First-principles data

[DFT-PBE] Zr2CSn MAX phase(11-20), 5.0 Å film: DOS near E_F (about ±0.2 eV) = 0.595 states/eV per atom
[DFT-PBE] Fe3CoPdNi in Amm2: DOS near E_F (about ±0.2 eV) = 0.869 states/eV per atom, DOS spin polarization near E_F = -65.77 %, largest on-site spin moment = 2.854 Bohr magnetons
[DFT-PBEsol] MnP-type NiSi(100) in Pnma, 5.1 Å film: DOS near E_F (about ±0.2 eV) = 0.758 states/eV per atom
[DFT (LDA)] Zr2Ga in I4/mcm, (101) surface, 10.5 Å film: DOS near E_F (about ±0.2 eV) = 1.015 states/eV per atom
[DFT-PBE] MnSe, film, in (001) orientation,, about 8 Å thick, with Zn for the outermost Mn: DOS near E_F (about ±0.2 eV) = 0.340 states/eV per atom, DOS spin polarization near E_F = 41.03 %, largest on-site spin moment = 4.566 Bohr magnetons
[DFT (r2SCAN)] MnFeB2, (100) film, about 7 Å thick (on the ordered crystal's own axes), with Os for the outermost Fe: DOS near E_F (about ±0.2 eV) = 0.463 states/eV per atom, DOS spin polarization near E_F = -8.67 %, largest on-site spin moment = 2.906 Bohr magnetons
[r2SCAN+SOC] ordered Ti0.5Zr0.5N(110) in P4/mmm, 6.6 Å film (remark: doubtful): DOS near E_F (about ±0.2 eV) = 0.432 states/eV per atom
[DFT-PBEsol] MnCoNi(11-20) in P3m1, 3.6 Å film: DOS near E_F (about ±0.2 eV) = 1.268 states/eV per atom, DOS spin polarization near E_F = -52.54 %, largest on-site spin moment = 3.828 Bohr magnetons
[DFT (r2SCAN)] TaW, film, in (100) orientation,, about 11 Å thick: DOS near E_F (about ±0.2 eV) = 1.026 states/eV per atom
[DFT (LDA)] SiC(10-10) in P63/mmc, 9.9 Å film: DOS near E_F (about ±0.2 eV) = 0.430 states/eV per atom
[DFT-PBEsol] ordered Si0.5Sn0.5(11-20) in P63/mmc, 7.6 Å film: DOS near E_F (about ±0.2 eV) = 0.528 states/eV per atom
[DFT (r2SCAN)] Zr3CN2(001) in I4/mmm, 13.8 Å film: DOS near E_F (about ±0.2 eV) = 0.255 states/eV per atom
[PBE+D3(BJ)] VS2 in R-3m: DOS near E_F (about ±0.2 eV) = 0.704 states/eV per atom, ⟨v_F⟩ = 3.249 10⁵ m/s
[DFT-PBE] ordered W0.5Mo0.5GeSi(010) in Cm, 9.8 Å film: DOS near E_F (about ±0.2 eV) = 0.585 states/eV per atom
[DFT-PBEsol] Ta2C, film, in (11-20) orientation,, about 8 Å thick: DOS near E_F (about ±0.2 eV) = 0.829 states/eV per atom
[DFT-PBEsol] Ca2N in R-3m, (11-20) surface, 5.3 Å film: DOS near E_F (about ±0.2 eV) = 0.620 states/eV per atom
[DFT-PBEsol] HfC, film, in (001) orientation,, about 12 Å thick, with Zr for the outermost Hf: DOS near E_F (about ±0.2 eV) = 0.161 states/eV per atom
[MS2] ordered Hf0.5Zr0.5 in P-6m2: DOS near E_F (about ±0.2 eV) = 0.814 states/eV per atom, ⟨v_F⟩ = 3.644 10⁵ m/s
[DFT-PBE] CdAl2, (100) film, about 7 Å thick ({110} on the underlying cubic axes), with Mg for the outermost Cd: DOS near E_F (about ±0.2 eV) = 0.421 states/eV per atom
[DFT (r2SCAN)] MgHg2(001) in C2/m, 6.8 Å film: DOS near E_F (about ±0.2 eV) = 0.374 states/eV per atom
[DFT (r2SCAN)] dhcp Al: DOS near E_F (about ±0.2 eV) = 0.369 states/eV per atom, ⟨v_F⟩ = 13.47 10⁵ m/s
[DFT (LDA)] WSiC2 in P3m1: DOS near E_F (about ±0.2 eV) = 0.261 states/eV per atom, ⟨v_F⟩ = 4.671 10⁵ m/s
[PBE+rVV10L] Ni2B(101) in I4/mcm, 6.5 Å film: DOS near E_F (about ±0.2 eV) = 0.677 states/eV per atom
[PW91] NaCl-type ScSe: DOS near E_F (about ±0.2 eV) = 0.596 states/eV per atom, ⟨v_F⟩ = 6.614 10⁵ m/s